{"formula": "C15 LaAl2", "case": "neutral N interstitial defect (N_{i}), 24-atom cell, Al-rich growth conditions", "xc": "r2SCAN", "remark": "doubtful", "E_f [eV]": -0.96}
{"formula": "Rb2LiCrI6(10-10) slab", "sg": "#164", "case": "slab thickness = 6.8 Å", "xc": "r2SCAN+rVV10", "electron affinity [eV]": 4.06}
{"formula": "TlCrC2O6", "sg": "R-3", "xc": "vdW-DF-C09", "maximum site-projected spin moment [μB]": 2.764}
{"formula": "FeNi2(10-10) slab", "sg": "#189", "case": "slab thickness = 17.6 Å", "xc": "HSE12", "theoretical E_gap [eV]": 0.00}
{"formula": "SrGa2Al", "sg": "Pnma", "xc": "WC", "theoretical E_gap [eV]": 0.00}
{"formula": "Ba2MgAu4Ge3", "sg": "#21", "xc": "HSE06", "electronic density of states near the Fermi level (within about 0.4 eV) [states/eV per atom]": 0.358}
{"formula": "Rb2PoBr6", "sg": "#225", "case": "Te substituting for Po (Te_{Po}), 1-in-4 replacement", "xc": "PBEsol", "ΔE_sub [eV]": 0.48}
{"formula": "L21 MnFe2Si", "case": "Co substituting for Si (Co_{Si}), 1-in-8 replacement", "xc": "PBEsol", "electronic density of states near the Fermi level (within about 0.4 eV) [states/eV per atom]": 1.000, "spin polarization around the Fermi energy [%]": 56.23, "net μ_spin per cell [μB]": 27.22, "maximum site-projected spin moment [μB]": 2.260}
{"formula": "Zr2VTe4", "sg": "#12", "xc": "r2SCAN", "electronic density of states near the Fermi level (within about 0.2 eV) [states/eV per atom]": 0.452, "spin polarization around the Fermi energy [%]": -0.58, "maximum site-projected spin moment [μB]": 2.364}
{"formula": "Ca2Pd3Si", "sg": "#166", "xc": "WC", "electronic density of states near the Fermi level (within about 0.4 eV) [states/eV per atom]": 0.371}
{"formula": "TiMo2S6", "sg": "#8", "case": "vanadium substituting for Mo (site 2 of 2), 1-in-6 replacement", "xc": "r2SCAN", "remark": "doubtful: it includes the strain energy of another functional's geometry", "ΔE_sub [eV]": -0.16}
{"formula": "Sr2Pd3Au3Ga2", "sg": "#12", "xc": "PBEsol", "remark": "doubtful: two programs disagree under PBEsol", "refractive index at a wavelength of 589 nm": 1.898, "refractive index at a wavelength of 193 nm": 1.316}
{"formula": "Zr2Si", "sg": "#140", "case": "Cr substituting for Zr (Cr_{Zr}), 25% Cr doping", "xc": "r2SCAN+rVV10", "electronic density of states near the Fermi level (within about 0.4 eV) [states/eV per atom]": 0.591, "spin polarization around the Fermi energy [%]": 22.61, "net μ_spin per cell [μB]": 1.874, "maximum site-projected spin moment [μB]": 3.259}
{"formula": "CaLa2Pd", "sg": "#62", "xc": "r2SCAN", "electronic density of states near the Fermi level (within about 0.4 eV) [states/eV per atom]": 1.055}
{"formula": "Ag2Al7(11-20) slab", "sg": "#162", "case": "slab thickness = 10.2 Å", "xc": "LDA", "workfunction [eV]": 4.34}
{"formula": "BaCaCo5Ge4", "sg": "#8", "xc": "PET-OMat-S (machine-learned potential)", "vt (polycrystal) [km/s]": 2.160, "Debye characteristic temperature from elastic data [K]": 272.8}
{"formula": "Pt4Al5In", "sg": "#8", "xc": "HSE06", "electronic density of states near the Fermi level (within about 0.4 eV) [states/eV per atom]": 0.161, "ΔE_mix vs. P-3m1 Pt2In3 and P-3m1 Pt2Al3 [meV per atom]": 25.48}
{"formula": "Sc2S", "sg": "#186", "case": "N substituting for S (N_{S}), 1-in-8 replacement", "xc": "PBEsol", "remark": "doubtful: the average over energy may be far from the value at the Fermi level itself, and can even change the other way", "electronic density of states near the Fermi level (within about 0.4 eV) [states/eV per atom]": 0.870}
{"formula": "Tl3BO3", "sg": "#176", "case": "Si substituting for B (Si_{B}), 1-in-4 replacement", "xc": "MACE-MPA-0 (machine-learned potential)", "ΔE_sub [eV]": 0.44}
{"formula": "PtSSe", "sg": "#8", "xc": "HSE06+D3", "average interlayer spacing [Å]": 5.279}
{"formula": "Li2MgCoN2", "sg": "#160", "xc": "PBEsol", "remark": "not the ground state; doubtful: it relaxed to a cell whose proportions differ from the given one's by over 8%", "polycrystalline P-wave velocity [km/s]": 7.687, "vt (polycrystal) [km/s]": 4.638, "Debye characteristic temperature from elastic data [K]": 725.9}
{"formula": "Ti4In", "case": "(010) thin film, thickness ≈ 8 Å, indexed as {001} in the underlying tetragonal cell, Tl substituted for the outermost In", "xc": "HSE06", "remark": "doubtful", "workfunction [eV]": 3.99}
{"formula": "Ta2Pt", "sg": "#140", "xc": "PBEsol", "elastic stiffness c33 [GPa]": 518.4, "elastic stiffness c44 [GPa]": 114.5, "νH": 0.309, "polycrystalline P-wave velocity [km/s]": 4.761, "vt (polycrystal) [km/s]": 2.502, "Debye characteristic temperature from elastic data [K]": 322.2}
{"formula": "ScIn2AlN4", "sg": "I-4", "xc": "PBEsol", "elastic stiffness c13 [GPa]": 131.1, "elastic stiffness c33 [GPa]": 202.1, "elastic stiffness c44 [GPa]": 84.33, "νH": 0.331, "polycrystalline P-wave velocity [km/s]": 6.534, "vt (polycrystal) [km/s]": 3.285}
{"formula": "Au3AgCu2", "sg": "#123", "xc": "PET-OMat-S (machine-learned potential)", "elastic stiffness c44 [GPa]": 49.46, "νH": 0.402, "polycrystalline P-wave velocity [km/s]": 3.348, "vt (polycrystal) [km/s]": 1.354, "Debye characteristic temperature from elastic data [K]": 181.7}
{"formula": "BaSr4O5(010) slab", "sg": "#12", "case": "slab thickness = 3.7 Å", "xc": "HSE06", "mean nearest-neighbour distance [Å]": 2.295, "distance between the top and bottom atomic planes of the slab [Å]": 2.248, "shortest interatomic distance [Å]": 2.279}
{"formula": "Mn2CoAl", "sg": "#99", "xc": "HSE06", "remark": "doubtful: it includes the strain energy of another functional's geometry", "formation energy [eV per atom]": -0.06}
{"formula": "Cd5Se3Te2(100) slab", "sg": "#119", "case": "slab thickness = 4.4 Å", "xc": "PBEsol", "E_vac − E_VBM [eV]": 5.45}
{"formula": "TaAuAg", "case": "(110) thin film, about 8 Å thick, with magnesium in place of the outermost silver", "xc": "HSE06", "theoretical E_gap [eV]": 0.00}
{"formula": "cubic TiS2", "sg": "Fd-3m", "case": "Hf substituting for Ti, 1 in 16", "xc": "mBEEF", "remark": "doubtful: it includes the strain energy of another functional's geometry", "ΔE_sub [eV]": -0.84}
{"formula": "Hf2RuRh", "sg": "#225", "case": "Pd substituting for Rh (Pd_{Rh}), 1-in-8 replacement", "xc": "AM05", "electronic density of states near the Fermi level (within about 0.4 eV) [states/eV per atom]": 0.729}
{"formula": "SrAu8Ag3", "sg": "Cm", "case": "Li substituting for Ag (next to 4 Ag and 12 Au), 16.7% Li", "xc": "AM05", "electronic density of states near the Fermi level (within about 0.4 eV) [states/eV per atom]": 0.275}